Calculated properties

With a mean-field microkinetic model on optB88-vdW//rev-vdW-DF2 (worse than guessing on published processes), we obtain for thermal ALD of Ir on Ir(111) from Ir(acac)(CO)2, then (CH3)2NNH2 (doses: 10 Pa for 2 s then 100 Pa for 10 s, with 5 s purges, acac: acetylacetonate) (remark: this model missed its lab check; the model has no sink for the precursor's carbon, so any that stays limits growth; no growth of Ir, with solid C favoured; that may be false, as this functional puts deposition too far uphill) a net growth per cycle (GPC) of Ir at 100 °C of 0.00 atoms/nm² and a net growth per cycle (GPC) of Ir at 200 °C of 0.00 atoms/nm².
With a mean-field microkinetic model on RPBE//rev-vdW-DF2 (worse than guessing on published processes), we obtain for AB-type thermal ALD of IrSi (A = IrCp(C2H4)2, B = SiH2Cl2) on Si-terminated IrSi(011) (cell axes b < a < c) (doses: 10 Pa for 2 s then 100 Pa for 10 s, with 5 s purges) (remark: this model missed its lab check; growth from the precursor alone may be false; the model has no sink for the precursor's carbon, so any that stays limits growth; some by-products' volatility is assumed; no growth of IrSi; that may be false, as this functional puts deposition too far uphill) a net growth per cycle (GPC) of Ir at 100 °C of 0.00 atoms/nm², a net growth per cycle (GPC) of Si at 100 °C of 0.00 atoms/nm², a net growth per cycle (GPC) of Ir at 200 °C of 0.00 atoms/nm² and a net growth per cycle (GPC) of Si at 200 °C of 0.00 atoms/nm².